Relaxed structures from a DFT study of an O vacancy near the interface of amorphous La2O3 on amorphous SiO2

They can include metastable forms and reference structures, such as a clean host or a free molecule. Learned potentials proposed many of the starting structures, and made any amorphous part.

A periodic cell (La36O123Si35, charge +1, net moment 1 μB), relaxed in r2SCAN:
194
Lattice="11 0 0 0 11 0 0 0 26.0342" pbc="T T T"
La 4.886 10.469 0.031
Si 1.321 3.894 0.081
O 5.686 8.115 0.271
O 0.878 8.207 0.296
La 1.3 0.841 0.448
O 7.371 10.835 0.563
O 9.925 0.462 0.822
La 8.678 2.993 0.793
O 2.692 3.362 0.847
O 0.07 3.284 0.914
La 10.286 6.459 0.894
O 2.991 10.383 1.059
La 2.762 7.116 1.356
O 5.958 3.319 1.6
O 8.737 4.995 2.188
O 5.353 10.629 2.439
La 7.219 9.053 2.502
O 0.849 6.13 2.595
O 9.507 8.384 2.63
La 6.416 5.389 2.807
O 1.218 0.854 2.877
O 8.499 2.034 2.892
O 4.085 5.867 2.925
La 10.016 0.058 3.279
La 2.737 3.978 3.284
O 2.583 8.314 3.39
La 3.117 10.594 3.429
La 6.244 1.635 3.451
O 6.361 7.55 4.058
O 3.741 2.175 4.246
La 9.642 3.963 4.196
La 0.193 7.613 4.239
O 7.904 10.271 4.429
O 6.807 4.034 4.537
O 1.003 3.765 4.798
O 10.171 1.73 5.018
La 3.969 7.29 5.001
O 0.325 9.926 5.009
La 1.369 1.6 5.547
O 3.601 5.047 5.598
O 9.915 5.818 5.63
O 6.199 1.413 5.779
O 3.215 10.317 5.882
La 7.451 8.46 6.094
O 1.751 7.432 6.184
La 5.277 3.54 6.275
La 8.415 0.995 6.355
La 1.491 5.124 6.792
O 5.301 8.112 6.95
La 1.347 9.588 7.043
O 1.575 2.705 7.568
O 8.655 3.036 7.603
O 7.39 10.299 7.6
La 4.924 10.587 7.576
O 10.504 0.276 7.8
La 8.817 5.563 7.833
O 8.829 7.883 7.894
O 6.284 4.952 8.063
O 5.081 2.006 8.318
O 10.939 5.052 8.621
O 2.744 10.802 8.643
O 2.92 5.412 8.778
La 10.564 2.569 8.985
La 4.86 6.7 8.988
La 9.25 9.85 9.162
La 3.067 2.238 9.377
La 6.997 2.937 9.354
O 4.947 9.216 9.87
O 8.825 1.347 10.091
O 8.489 4.568 10.158
La 1.324 5.687 10.434
O 0.233 8.904 10.435
O 1.216 3.331 10.655
La 2.552 9.682 10.708
O 6.173 6.689 11.094
O 3.188 7.163 11.113
O 2.786 0.926 11.283
O 8.405 9.782 11.428
O 4.118 3.647 11.498
O 6.401 2.153 11.667
La 6.268 8.866 11.65
La 8.097 5.394 12.143
La 8.513 1.111 12.278
Si 5.348 3.112 12.421
O 10.651 6.247 12.599
La 10.286 8.743 12.602
La 2.009 2.501 12.65
La 4.262 6.066 12.758
O 10.96 1.405 12.909
O 6.038 4.442 13.031
O 1.583 9.542 13.024
O 1.925 5.022 13.081
O 8.835 3.348 13.237
O 8.178 7.627 13.332
O 4.579 2.27 13.649
Si 0.581 5.613 13.771
O 5.665 7.771 13.853
O 9.661 10.575 14.091
O 3.602 10.919 14.141
Si 10.701 0.759 14.385
Si 2.181 10.128 14.381
O 6.218 0.377 14.629
O 10.789 4.469 14.625
Si 7.126 7.752 14.56
Si 4.683 1.017 14.69
Si 9.493 3.463 14.696
O 0.998 6.809 14.844
O 1.143 0.244 15.017
O 10.029 2.011 15.242
O 3.556 6.316 15.365
O 2.543 8.881 15.363
O 7.39 9.125 15.4
O 7.401 6.546 15.621
O 8.337 4.073 15.685
Si 2.261 7.333 15.705
Si 6.808 10.514 15.921
O 5.675 4.705 16.13
Si 7.269 5.109 16.333
Si 4.267 5.373 16.552
O 7.91 0.363 16.734
O 3.141 4.262 16.906
O 5.507 10.291 16.868
O 2.119 7.274 17.318
O 0.981 2.891 17.725
O 4.517 6.372 17.802
O 7.611 5.165 17.93
Si 8.323 1.158 18.078
O 9.928 1.339 18.172
O 7.596 2.602 18.167
Si 2.396 3.539 18.155
Si 3.377 7.401 18.357
O 3.949 8.892 18.418
Si 5.201 9.891 18.407
O 3.41 2.385 18.645
Si 10.78 2.579 18.777
O 9.778 3.855 18.91
Si 8.155 3.96 18.875
O 6.544 9.188 19.019
O 4.809 0.219 19.242
O 1.981 4.589 19.325
O 7.845 0.39 19.406
Si 3.753 1.301 19.792
O 2.938 6.952 19.818
Si 7.592 9.933 20.018
O 0.405 2.225 20.237
O 9.038 9.231 20.239
O 2.413 0.531 20.272
O 7.625 4.084 20.398
Si 2.528 5.55 20.502
O 4.397 2.143 21.022
Si 1.097 1.026 21.097
O 3.834 4.798 21.071
O 0.343 8.254 21.175
O 0.007 10.848 21.185
Si 10.248 9.434 21.324
O 6.782 10.102 21.398
O 1.49 5.962 21.684
Si 4.387 3.521 21.868
Si 7.445 3.846 21.984
Si 1.338 7.507 22.218
O 2.865 8.112 22.229
O 5.868 3.867 22.368
O 1.638 1.545 22.533
O 8.015 2.405 22.492
O 8.118 5.045 22.816
O 9.536 9.384 22.763
Si 6.285 10.105 22.902
O 4.732 9.714 23.137
O 3.492 3.336 23.209
Si 3.856 8.376 23.459
O 6.369 0.58 23.558
O 0.804 7.767 23.719
Si 2.444 2.193 23.784
O 4.902 7.206 23.819
O 7.156 9.056 23.768
Si 7.545 1.679 23.878
Si 8.735 8.713 23.968
O 8.956 7.136 24.093
Si 8.273 5.67 24.3
O 8.785 0.871 24.561
O 1.34 2.982 24.697
O 0.939 10.347 24.705
O 3.356 1.331 24.807
O 3.005 8.653 24.826
O 6.964 2.714 24.946
Si 1.299 8.827 24.913
O 6.823 5.927 25.029
O 9.182 4.872 25.319
Si 5.495 6.842 25.316
O 9.178 9.335 25.39
La 4.83 3.535 25.697
O 1.323 5.474 25.944
Si 8.809 10.855 25.875
O 4.484 5.809 26.03

A periodic cell (La36O123Si35), relaxed in r2SCAN:
194
Lattice="11 0 0 0 11 0 0 0 26.0342" pbc="T T T"
La 4.902 10.458 0.044
Si 1.337 3.892 0.086
O 5.688 8.103 0.265
O 0.896 8.208 0.304
La 1.319 0.841 0.456
O 7.385 10.833 0.561
O 9.941 0.453 0.816
La 8.694 2.994 0.801
O 2.709 3.355 0.846
O 0.089 3.274 0.915
La 10.3 6.463 0.924
O 3.008 10.385 1.064
La 2.779 7.108 1.37
O 6.003 3.321 1.577
O 8.767 4.986 2.203
O 5.372 10.619 2.439
La 7.242 9.052 2.517
O 0.875 6.133 2.607
O 9.528 8.358 2.623
La 6.437 5.395 2.796
O 1.24 0.85 2.876
O 8.526 2.03 2.885
O 4.1 5.846 2.911
La 10.04 0.046 3.281
La 2.744 3.956 3.303
La 6.267 1.636 3.447
O 2.62 8.312 3.398
La 3.137 10.6 3.449
O 6.378 7.546 4.047
O 3.81 2.162 4.205
La 9.636 3.952 4.233
La 0.217 7.606 4.268
O 7.927 10.264 4.426
O 6.84 4.061 4.52
O 1.013 3.735 4.82
O 10.183 1.703 5.004
La 3.995 7.275 5.004
O 0.343 9.914 5.012
La 1.355 1.569 5.598
O 3.613 5.023 5.572
O 9.952 5.832 5.618
O 6.284 1.47 5.755
O 3.213 10.348 5.895
La 7.462 8.463 6.114
O 1.793 7.417 6.197
La 5.306 3.546 6.266
La 8.455 0.985 6.376
La 1.525 5.105 6.809
O 5.314 8.106 6.925
La 1.375 9.573 7.079
O 1.599 2.701 7.584
O 8.757 3.065 7.55
O 7.406 10.294 7.607
La 4.923 10.547 7.644
O 10.569 0.289 7.77
La 8.865 5.586 7.842
O 8.897 7.908 7.871
O 6.331 4.96 8.013
O 5.101 2.001 8.304
O 10.98 5.063 8.623
O 2.763 10.751 8.66
O 2.96 5.301 8.786
La 10.607 2.582 9.019
La 4.854 6.671 9.025
La 9.312 9.862 9.169
La 7.054 2.954 9.278
La 3.109 2.332 9.403
O 4.977 9.147 9.795
O 8.857 1.338 10.06
O 8.529 4.606 10.132
O 0.26 8.926 10.433
La 1.335 5.669 10.47
O 1.229 3.34 10.685
La 2.61 9.695 10.758
O 6.118 6.599 11.105
O 3.165 7.155 11.066
O 2.764 0.965 11.248
O 8.442 9.783 11.396
O 4.137 3.717 11.46
O 6.573 2.454 11.558
La 6.308 8.871 11.625
La 8.028 5.342 12.144
La 8.497 1.122 12.267
Si 5.368 3.154 12.38
O 10.654 6.231 12.607
La 10.294 8.738 12.601
La 2.081 2.469 12.714
La 4.258 6.09 12.769
O 10.994 1.423 12.946
O 1.571 9.549 13.044
O 1.927 5.006 13.106
O 8.837 3.345 13.25
O 5.95 4.452 13.159
O 8.177 7.62 13.326
O 4.676 2.033 13.362
Si 4.938 0.349 13.464
Si 0.575 5.594 13.785
O 5.671 7.757 13.841
O 9.604 10.598 14.032
O 3.49 0.049 14.263
Si 10.67 0.745 14.394
Si 2.161 10.14 14.415
O 6.211 0.361 14.601
Si 7.124 7.755 14.561
Si 9.488 3.452 14.712
O 10.785 4.457 14.65
O 0.993 6.793 14.858
O 1.04 0.153 15.087
O 10.001 1.996 15.259
O 3.555 6.309 15.387
O 2.553 8.863 15.359
O 7.354 9.109 15.433
O 7.403 6.532 15.61
O 8.335 4.063 15.702
Si 2.258 7.327 15.711
Si 6.738 10.528 15.882
O 5.673 4.704 16.175
Si 7.268 5.106 16.337
Si 4.264 5.372 16.575
O 7.858 0.366 16.714
O 3.132 4.265 16.932
O 5.475 10.282 16.877
O 2.107 7.276 17.327
O 0.976 2.877 17.729
O 4.503 6.373 17.827
O 7.623 5.171 17.937
Si 8.295 1.151 18.046
O 9.904 1.331 18.148
O 7.582 2.602 18.173
Si 2.388 3.526 18.166
Si 3.36 7.404 18.368
Si 5.193 9.885 18.405
O 3.934 8.89 18.46
O 3.404 2.373 18.652
Si 10.765 2.557 18.765
O 9.776 3.84 18.913
Si 8.153 3.955 18.872
O 6.529 9.175 19.037
O 4.815 0.21 19.262
O 7.842 0.382 19.387
O 1.968 4.559 19.352
Si 3.757 1.291 19.797
O 2.903 6.942 19.823
Si 7.59 9.932 20.009
O 0.387 2.195 20.227
O 9.037 9.227 20.236
O 2.418 0.524 20.285
O 7.629 4.083 20.401
Si 2.518 5.538 20.512
O 4.399 2.144 21.024
Si 1.096 1.016 21.097
O 3.839 4.803 21.076
O 0.33 8.231 21.183
O 0.02 10.826 21.195
Si 10.244 9.422 21.323
O 6.807 10.119 21.405
O 1.49 5.948 21.706
Si 4.392 3.522 21.868
Si 7.45 3.837 21.983
Si 1.335 7.497 22.226
O 2.859 8.11 22.228
O 5.873 3.866 22.37
O 1.631 1.552 22.531
O 8.015 2.39 22.485
O 8.133 5.024 22.824
O 9.531 9.383 22.762
Si 6.289 10.109 22.899
O 4.734 9.713 23.114
O 3.495 3.336 23.208
Si 3.858 8.379 23.45
O 6.367 0.579 23.569
O 0.807 7.765 23.728
Si 2.447 2.193 23.782
O 4.907 7.209 23.807
O 7.153 9.059 23.773
Si 7.553 1.671 23.878
Si 8.732 8.71 23.966
O 8.949 7.133 24.075
Si 8.279 5.666 24.302
O 8.793 0.858 24.553
O 1.349 2.985 24.697
O 0.946 10.345 24.709
O 3.36 1.327 24.799
O 3.014 8.658 24.82
O 6.983 2.715 24.941
Si 1.308 8.826 24.919
O 6.822 5.92 25.018
O 9.189 4.885 25.333
Si 5.494 6.835 25.303
O 9.183 9.325 25.389
La 4.846 3.528 25.698
Si 8.822 10.85 25.873
O 1.335 5.471 25.953
O 4.479 5.8 26.007

A periodic cell (La36O123Si35, charge -1, net moment 1 μB), relaxed in r2SCAN:
194
Lattice="11 0 0 0 11 0 0 0 26.0342" pbc="T T T"
Si 1.361 3.932 0.025
O 4.576 5.727 0.043
La 4.909 10.513 0.105
O 0.936 8.213 0.332
O 5.749 8.039 0.368
La 1.404 0.89 0.484
O 7.47 10.817 0.624
O 10.02 0.468 0.797
La 8.734 3.028 0.792
O 2.711 3.373 0.795
O 0.121 3.359 0.896
La 10.363 6.439 0.88
O 2.998 10.335 1.124
La 2.866 7.13 1.348
O 6.258 3.452 1.516
O 8.853 4.99 2.227
O 1.001 6.134 2.547
O 9.534 8.268 2.525
La 7.264 9.026 2.509
O 5.4 10.522 2.541
La 6.484 5.463 2.697
O 1.309 0.949 2.919
O 8.55 2.023 2.884
O 4.122 5.787 2.934
La 6.22 1.686 3.23
La 2.654 3.96 3.244
La 10.074 0.061 3.261
O 2.743 8.308 3.401
La 3.151 10.583 3.476
O 6.387 7.548 4.073
O 3.914 2.295 4.17
La 0.194 7.567 4.16
La 9.514 3.913 4.281
O 6.888 4.189 4.496
O 8.066 10.144 4.493
O 0.936 3.768 4.798
O 0.407 9.847 4.813
O 10.181 1.638 5.034
La 4.022 7.162 4.973
O 6.376 1.528 5.554
La 1.377 1.579 5.588
O 3.536 4.976 5.612
O 9.93 5.845 5.649
O 1.759 7.361 6.049
La 5.294 3.495 6.107
La 7.455 8.456 6.104
O 3.006 10.711 6.068
La 8.402 0.942 6.329
La 1.403 5.143 6.728
O 5.284 8.135 6.924
La 1.241 9.448 7.003
O 8.741 3.065 7.532
O 1.586 2.748 7.605
O 7.339 10.294 7.612
O 10.589 0.214 7.838
La 8.791 5.599 7.822
La 4.829 10.444 7.767
O 8.912 7.926 7.895
O 6.209 4.934 8.067
O 5.051 1.954 8.235
O 10.905 5.132 8.595
O 2.825 9.374 8.597
O 2.878 5.348 8.854
La 10.613 2.59 9.002
La 4.756 6.819 9.036
La 7.02 2.946 9.207
La 9.239 9.861 9.202
La 3.213 2.92 9.289
O 5.193 9.204 9.875
O 8.871 1.348 10.068
O 8.489 4.609 10.11
La 1.15 5.869 10.444
O 1.171 3.525 10.643
O 0.159 8.788 10.566
O 2.641 1.074 10.766
La 2.508 9.642 10.786
O 6.041 6.606 11.145
O 3.103 7.228 11.126
O 6.574 2.513 11.54
O 4.148 3.787 11.477
O 8.427 9.823 11.474
La 6.302 8.883 11.734
La 7.968 5.331 12.112
La 8.503 1.166 12.258
Si 5.37 3.178 12.385
La 2.065 2.446 12.483
O 10.629 6.23 12.625
La 10.223 8.741 12.694
La 4.205 6.084 12.775
O 0.021 1.459 12.993
O 1.893 4.974 13.144
O 1.486 9.616 13.089
O 5.932 4.448 13.211
O 4.631 2.026 13.291
O 8.836 3.38 13.265
O 8.125 7.571 13.371
Si 4.877 0.354 13.492
Si 0.554 5.598 13.804
O 5.617 7.711 13.922
O 9.554 10.681 14.057
O 3.394 0.127 14.257
Si 10.647 0.796 14.438
Si 2.093 10.184 14.458
Si 7.079 7.733 14.609
O 6.117 0.393 14.653
Si 9.459 3.5 14.738
O 10.727 4.532 14.722
O 0.982 6.836 14.845
O 0.968 0.151 15.177
O 9.982 2.052 15.292
O 3.522 6.332 15.403
O 2.545 8.899 15.366
O 7.33 9.137 15.396
O 8.277 4.078 15.716
O 7.38 6.572 15.714
Si 2.238 7.361 15.715
Si 6.694 10.53 15.893
O 5.635 4.725 16.194
Si 7.228 5.118 16.376
Si 4.231 5.402 16.59
O 7.819 0.366 16.717
O 5.455 10.232 16.901
O 3.101 4.303 16.96
O 2.081 7.318 17.333
O 0.962 2.896 17.723
O 4.477 6.409 17.837
Si 8.281 1.136 18.047
O 7.578 5.153 17.974
O 9.89 1.331 18.116
O 7.557 2.578 18.192
Si 2.375 3.529 18.18
Si 3.324 7.422 18.389
Si 5.185 9.873 18.442
O 3.907 8.903 18.522
O 3.399 2.362 18.616
Si 10.745 2.555 18.743
O 9.751 3.833 18.897
Si 8.127 3.933 18.889
O 6.519 9.16 19.073
O 4.829 0.222 19.267
O 7.868 0.347 19.387
O 1.97 4.522 19.405
Si 3.757 1.302 19.782
O 2.852 6.933 19.828
Si 7.601 9.909 20.032
O 0.362 2.183 20.2
O 9.042 9.185 20.246
O 2.417 0.533 20.259
O 7.618 4.056 20.415
Si 2.517 5.53 20.546
O 4.393 2.171 20.995
Si 1.085 1.011 21.066
O 3.868 4.833 21.09
O 0.025 10.806 21.14
O 0.358 8.219 21.208
Si 10.261 9.403 21.325
O 6.834 10.123 21.429
O 1.495 5.935 21.746
Si 4.396 3.529 21.873
Si 7.46 3.804 22
Si 1.358 7.49 22.267
O 2.898 8.062 22.27
O 5.882 3.831 22.384
O 1.597 1.561 22.493
O 8.041 2.352 22.465
O 8.149 5.001 22.815
O 9.554 9.413 22.764
Si 6.311 10.101 22.927
O 4.762 9.686 23.115
O 3.478 3.325 23.187
Si 3.892 8.361 23.499
O 6.383 0.576 23.588
Si 2.419 2.187 23.751
O 0.82 7.797 23.754
O 7.187 9.056 23.791
Si 7.599 1.647 23.877
O 4.932 7.2 23.893
O 9.001 7.133 24
Si 8.77 8.711 23.967
Si 8.328 5.673 24.279
O 8.821 0.809 24.544
O 3.309 1.286 24.741
O 1.328 2.994 24.658
O 0.965 10.368 24.746
O 3.031 8.671 24.845
O 7.076 2.734 24.91
O 6.908 5.956 25.027
Si 1.331 8.853 24.954
O 9.26 4.895 25.291
Si 5.552 6.794 25.375
O 9.23 9.306 25.393
La 4.89 3.368 25.73
O 1.392 5.506 25.862
Si 8.885 10.835 25.89

A periodic cell (La36O123Si35, charge +1, net moment 1 μB), relaxed in r2SCAN:
194
Lattice="11 0 0 0 11 0 0 0 26.0342" pbc="T T T"
La 4.915 10.462 0.007
Si 1.344 3.864 0.089
O 5.669 8.119 0.243
O 0.904 8.194 0.279
La 1.327 0.803 0.45
O 7.38 10.832 0.556
O 9.939 0.423 0.83
La 8.706 2.982 0.795
O 2.723 3.327 0.843
O 0.099 3.251 0.932
La 10.326 6.447 0.913
O 3.035 10.346 1.081
La 2.791 7.16 1.373
O 6.001 3.361 1.579
O 8.804 4.985 2.215
La 7.264 9.088 2.53
O 5.398 10.649 2.456
O 0.909 6.15 2.616
O 9.554 8.391 2.676
La 6.472 5.425 2.779
O 1.27 0.797 2.903
O 8.548 2.033 2.909
O 4.127 5.888 2.926
La 10.075 0.043 3.307
La 2.78 4.004 3.275
La 6.281 1.688 3.435
O 2.631 8.335 3.446
La 3.195 10.602 3.445
O 6.396 7.579 4.069
O 3.774 2.178 4.229
La 9.704 3.951 4.218
La 0.24 7.606 4.296
O 6.824 4.096 4.512
O 7.95 10.267 4.467
O 1.074 3.773 4.824
O 10.25 1.719 5.033
La 4.025 7.278 5.017
O 0.323 9.885 5.105
La 1.475 1.602 5.56
O 3.646 5.057 5.61
O 6.327 1.522 5.745
O 10.014 5.8 5.67
O 3.181 10.465 6.024
La 7.483 8.47 6.12
La 5.343 3.57 6.283
O 1.82 7.439 6.271
La 8.474 0.987 6.355
La 1.573 5.106 6.833
O 5.326 8.139 6.963
La 1.373 9.604 7.124
O 1.741 2.68 7.615
O 8.799 3.038 7.612
O 7.408 10.313 7.632
La 4.951 10.529 7.735
O 10.581 0.28 7.834
La 8.928 5.574 7.871
O 8.904 7.9 7.897
O 6.381 4.98 8.032
O 5.162 2.008 8.341
O 0.048 4.99 8.691
O 3.025 5.255 8.858
O 2.793 10.909 8.93
La 10.681 2.478 8.983
La 4.919 6.674 9.034
La 9.291 9.853 9.195
La 7.118 2.964 9.327
La 3.215 2.284 9.445
O 4.967 9.129 9.832
O 8.905 1.36 10.117
O 8.506 4.658 10.167
La 1.413 5.558 10.501
O 0.274 8.977 10.484
O 1.35 3.119 10.756
La 2.635 9.582 10.852
O 6.127 6.669 11.145
O 3.137 7.168 11.12
O 8.423 9.796 11.415
O 6.492 2.343 11.606
O 4.123 3.715 11.554
La 6.31 8.901 11.706
O 3.557 0.704 11.901
La 8.082 5.41 12.177
La 8.501 1.14 12.307
Si 5.387 3.171 12.45
O 10.656 6.229 12.606
La 10.295 8.758 12.626
La 4.296 6.109 12.811
La 2.131 2.557 12.853
O 0.156 1.414 13.047
O 6.027 4.495 13.124
O 1.917 4.994 13.123
O 1.558 9.584 13.102
O 8.871 3.361 13.232
Si 4.566 0.513 13.328
O 8.179 7.663 13.351
O 4.707 2.183 13.582
Si 0.564 5.607 13.797
O 5.675 7.763 13.869
O 9.579 10.649 13.991
O 6.058 0.133 14.271
O 3.362 0.148 14.41
Si 10.671 0.74 14.452
Si 2.096 10.14 14.514
Si 7.13 7.782 14.597
Si 9.482 3.468 14.715
O 10.792 4.46 14.662
O 0.986 6.812 14.847
O 0.923 0.038 15.243
O 9.976 2.009 15.257
O 3.54 6.291 15.376
O 2.572 8.845 15.381
O 7.346 9.15 15.44
O 7.412 6.554 15.627
O 8.321 4.087 15.682
Si 2.253 7.312 15.723
Si 6.608 10.566 15.716
O 5.666 4.714 16.142
Si 7.256 5.122 16.342
O 7.677 0.545 16.492
Si 4.25 5.352 16.571
O 5.401 10.317 16.78
O 3.116 4.243 16.908
O 2.086 7.229 17.329
O 0.933 2.884 17.68
O 4.492 6.353 17.817
Si 8.197 1.186 17.889
O 7.6 5.187 17.937
O 9.815 1.355 18.004
O 7.503 2.631 18.142
Si 2.342 3.523 18.145
Si 5.152 9.894 18.317
Si 3.35 7.388 18.359
O 3.9 8.884 18.377
O 3.347 2.371 18.647
Si 10.704 2.529 18.69
O 9.731 3.818 18.884
Si 8.112 3.954 18.866
O 6.468 9.161 18.971
O 4.772 0.208 19.189
O 7.787 0.331 19.188
O 1.93 4.574 19.317
Si 3.726 1.276 19.77
O 2.918 6.933 19.822
Si 7.548 9.931 19.918
O 0.333 2.133 20.142
O 8.996 9.239 20.191
O 2.396 0.504 20.274
O 7.602 4.078 20.398
Si 2.498 5.527 20.492
O 4.389 2.113 21.001
Si 1.06 1 21.059
O 3.8 4.76 21.055
O 0.294 8.214 21.147
O 10.992 10.806 21.174
Si 10.207 9.407 21.281
O 6.795 10.181 21.33
O 1.472 5.945 21.684
Si 4.368 3.488 21.85
Si 7.424 3.829 21.98
Si 1.31 7.497 22.192
O 2.831 8.117 22.197
O 5.845 3.845 22.363
O 1.581 1.568 22.493
O 8.001 2.387 22.486
O 9.513 9.359 22.73
O 8.101 5.013 22.831
Si 6.284 10.113 22.831
O 4.729 9.713 23.047
O 3.481 3.298 23.199
Si 3.844 8.391 23.407
O 6.373 0.559 23.558
O 0.79 7.766 23.701
O 7.134 9.042 23.698
Si 2.417 2.163 23.759
O 4.883 7.217 23.788
Si 7.545 1.664 23.876
Si 8.708 8.699 23.935
O 8.923 7.124 24.081
Si 8.25 5.66 24.305
O 8.796 0.876 24.566
O 1.339 2.959 24.703
O 0.914 10.34 24.712
O 3.32 1.277 24.773
O 3.004 8.686 24.779
O 6.963 2.695 24.949
Si 1.298 8.821 24.887
O 6.785 5.91 25.016
O 9.158 4.883 25.347
Si 5.467 6.847 25.285
O 9.152 9.323 25.358
La 4.844 3.556 25.671
Si 8.82 10.844 25.866
O 1.339 5.446 25.971
O 4.447 5.823 26.003

A periodic cell (La36O123Si35, charge +2), relaxed in r2SCAN:
194
Lattice="11 0 0 0 11 0 0 0 26.0342" pbc="T T T"
O 4.521 5.843 0.037
Si 1.385 3.875 0.069
O 5.726 8.141 0.27
O 0.914 8.208 0.283
La 1.351 0.811 0.45
O 7.406 10.867 0.559
O 9.964 0.473 0.814
La 8.735 3.002 0.757
O 2.759 3.323 0.818
La 10.384 6.413 0.85
O 0.132 3.318 0.941
O 3.047 10.342 1.091
La 2.821 7.223 1.367
O 6.035 3.386 1.541
O 8.815 5.031 2.174
O 5.406 10.676 2.429
La 7.267 9.105 2.502
O 0.946 6.201 2.58
La 6.464 5.468 2.698
O 9.569 8.498 2.702
O 1.281 0.811 2.913
O 8.56 2.067 2.875
O 4.123 5.912 2.934
La 2.748 4.044 3.219
La 10.056 0.058 3.281
La 6.296 1.717 3.365
La 3.226 10.634 3.437
O 2.637 8.387 3.454
O 6.38 7.612 4.048
O 3.793 2.241 4.187
La 9.645 3.971 4.188
La 0.223 7.648 4.249
O 6.857 4.169 4.46
O 7.922 10.311 4.454
O 1.025 3.814 4.741
O 10.215 1.74 5.019
La 4.005 7.274 5.001
O 0.301 9.914 5.109
La 1.449 1.638 5.471
O 3.581 5.078 5.623
O 6.345 1.582 5.673
O 10.036 5.813 5.679
La 7.391 8.527 6.101
O 3.117 10.607 6.106
La 5.337 3.602 6.172
La 8.443 0.99 6.323
O 1.784 7.49 6.261
La 1.448 5.155 6.739
O 5.259 8.158 6.938
La 1.323 9.638 7.096
O 1.605 2.76 7.517
O 8.753 3.056 7.591
O 7.343 10.367 7.667
O 10.551 0.265 7.843
La 8.857 5.595 7.822
La 4.876 10.609 7.807
O 8.806 7.914 7.872
O 6.324 4.991 8.008
O 5.119 2.069 8.26
O 10.966 5.049 8.658
La 10.627 2.495 8.938
O 2.939 5.184 8.868
La 4.85 6.661 8.967
O 2.842 0.123 9.172
La 3.149 2.641 9.24
La 9.245 9.841 9.155
La 7.071 2.963 9.27
O 4.879 9.046 9.752
O 8.882 1.362 10.075
O 8.446 4.656 10.165
La 1.252 5.715 10.448
O 0.273 8.812 10.476
O 1.258 3.208 10.76
La 2.662 9.531 10.846
O 6.038 6.607 11.133
O 3.084 7.15 11.082
O 8.406 9.797 11.382
O 4.028 3.581 11.478
O 6.433 2.251 11.554
La 6.261 8.883 11.634
La 8.491 1.135 12.241
La 8 5.373 12.164
Si 5.301 3.062 12.362
O 4.599 10.525 12.36
O 10.586 6.237 12.63
La 10.257 8.754 12.592
La 1.97 2.74 12.822
La 4.276 6.102 12.773
O 0.173 1.4 13.072
O 5.906 4.372 13.083
O 1.883 5.077 13.09
O 1.556 9.675 13.064
O 8.843 3.334 13.213
O 8.141 7.651 13.299
O 4.525 2.024 13.406
Si 4.651 0.405 13.699
Si 0.515 5.626 13.802
O 5.65 7.753 13.85
O 9.523 10.66 13.94
O 3.286 0.174 14.546
O 6.067 0.201 14.503
Si 10.625 0.714 14.454
Si 2.033 10.127 14.533
O 10.824 4.374 14.592
Si 7.112 7.762 14.559
Si 9.465 3.438 14.692
O 0.929 6.781 14.896
O 9.938 1.982 15.258
O 2.539 8.802 15.327
O 0.826 10.957 15.27
O 3.511 6.261 15.367
O 7.361 9.116 15.421
O 7.404 6.534 15.585
O 8.328 4.091 15.654
Si 2.23 7.281 15.73
Si 6.686 10.505 15.864
O 5.666 4.706 16.128
Si 7.256 5.114 16.329
O 7.774 0.453 16.601
Si 4.249 5.342 16.566
O 3.131 4.224 16.916
O 5.448 10.258 16.868
O 2.091 7.239 17.337
O 0.962 2.862 17.7
O 4.495 6.355 17.8
O 7.614 5.169 17.917
Si 8.255 1.162 17.98
O 9.866 1.334 18.076
O 7.547 2.609 18.154
Si 2.373 3.501 18.162
Si 3.354 7.376 18.372
O 3.91 8.869 18.435
Si 5.173 9.858 18.41
O 3.389 2.353 18.654
Si 10.741 2.536 18.729
O 9.757 3.824 18.886
Si 8.137 3.952 18.864
O 6.502 9.135 19.035
O 4.802 0.188 19.25
O 7.814 0.33 19.279
O 1.953 4.549 19.332
Si 3.746 1.268 19.797
O 2.92 6.911 19.828
Si 7.584 9.909 19.977
O 0.366 2.163 20.186
O 9.032 9.215 20.218
O 2.407 0.501 20.278
O 7.613 4.09 20.389
Si 2.507 5.509 20.508
O 4.401 2.11 21.025
Si 1.08 1.001 21.077
O 3.816 4.758 21.071
O 0.342 8.225 21.164
O 0.003 10.817 21.181
Si 10.243 9.405 21.303
O 6.823 10.149 21.379
O 1.484 5.935 21.699
Si 4.387 3.488 21.865
Si 7.441 3.846 21.973
Si 1.344 7.489 22.207
O 2.875 8.087 22.222
O 5.864 3.853 22.371
O 1.617 1.55 22.509
O 8.022 2.404 22.475
O 9.543 9.361 22.75
O 8.108 5.046 22.813
Si 6.308 10.108 22.874
O 4.754 9.705 23.098
O 3.505 3.298 23.218
Si 3.876 8.373 23.438
O 6.391 0.571 23.569
O 0.817 7.768 23.712
O 7.165 9.051 23.749
Si 2.444 2.153 23.769
O 4.921 7.208 23.829
Si 7.568 1.677 23.863
Si 8.743 8.711 23.962
O 8.965 7.135 24.111
Si 8.285 5.668 24.293
O 8.818 0.887 24.551
O 1.353 2.943 24.704
O 0.953 10.35 24.711
O 3.351 1.271 24.785
O 3.027 8.672 24.805
O 6.994 2.716 24.933
Si 1.321 8.829 24.891
O 6.839 5.918 25.044
O 9.214 4.865 25.297
Si 5.524 6.862 25.322
O 9.189 9.345 25.381
La 4.877 3.582 25.636
O 1.409 5.457 25.934
Si 8.844 10.87 25.862
La 4.927 10.487 26.031
